DFT results

- hydroxylated wurtzite ZnO(0001), with 5.6 bridging OH per nm², O atom (in CH4GaO; bonded to H and Ga, and to Zn of the surface) of the adsorbed product of the step O-GaMe2* + H2O → O-GaMe(OH)* + CH4 (earlier: GaMe3 binds at O-H and loses Me as CH4), coverage 0.92 per nm²: r2SCAN+rVV10 (remark: the slab has an unscreened polarization field; the product may have lower forms) bonded O–H distance 0.96 Å, bonded O–Ga distance 1.91 Å, d(O–Zn_surf) 2.01 Å, vertical offset Δz from the highest non-H atom of the pre-adsorption surface 0.6 Å
- hydroxylated hexagonal La2O3(0001) with a surface OH concentration of 10.0 × 10¹⁴ cm⁻², surface O atom (bonded to H and La, and to Al of the adsorbate; donating an H bond to O; 0.4 Å above the adsorbate-free surface's top heavy atom) beside the adsorbed product of the step O-H* + O-AlEt2* → (O)2AlEt* + C2H6 (earlier: AlEt3 monomer binds at O-H and loses Et as C2H6), coverage 0.83 per nm²: r2SCAN+rVV10 (remark: one of several forms of this termination; the surface is metastable, as it has a lower form; the product may have lower forms) bonded O–H distance 0.98 Å, bonded O–La distance 2.50 Å, oxygen–aluminum bond distance to the adsorbate 1.81 Å, d(H···O) of the donated H-bond 1.97 Å
- monoclinic HfO2(001) hydroxylated to 7.6 bridged OH groups/nm², surface O atom (bonded to H and 2 Hf, and to Ta of the adsorbate; donating an H bond to O; 0.5 Å below the adsorbate-free surface's top heavy atom) beside the adsorbed product of the step O-H* + Ta(NMe2)5 → O-Ta(NMe2)4* + HNMe2, coverage 0.95 per nm²: r2SCAN+rVV10 (remark: the product may have lower forms) bonded O–H distance 0.97 Å, minimum O–Hf bond length 2.21 Å, maximum bond distance r_max(O–Hf) 2.25 Å, oxygen–tantalum bond distance to the adsorbate 2.37 Å, d(H···O) of the donated H-bond 1.95 Å
- hydroxylated bixbyite In2O3(111), with 3.4 bridging OH per nm², surface O atom (bonded to H and In, and to Al of the adsorbate; 0.8 Å above the adsorbate-free surface's top heavy atom) beside the adsorbed product of the step O-H* + AlCl3 → O-AlCl2* + HCl, coverage 0.56 per nm²: r2SCAN+rVV10 (remark: the product may have lower forms) bonded O–H distance 0.96 Å, bonded O–In distance 2.23 Å, oxygen–aluminum bond distance to the adsorbate 1.80 Å